DFT results

Formula & Symmetry & Theory & Remark & Result \\
\hline
orthorhombic Co₃O₅F & Pmn2₁, orthorhombic & r²SCAN+U & - & net magnetic moment 0.2 μB/atom \\
cubic HfNiIrSn & F4̄3m, cubic & r²SCAN & - & wavelength (dip in reflectance) 740 nm; reflectance (dip in reflectance) 36 % \\
monoclinic CaGeIrO₅ & C2/c, monoclinic & r²SCAN & elastically unstable & elastic constant (C46) 47.4 GPa \\
rhombohedral Sc₄Rh₂PtGa & R3̄m, rhombohedral & r²SCAN & - & shear modulus 48.7 GPa; Young's modulus 130 GPa; Poisson ratio 0.33; density 7.76 g/cm³; hydrostatic bulk modulus 131 GPa; universal anisotropy index 0.13 \\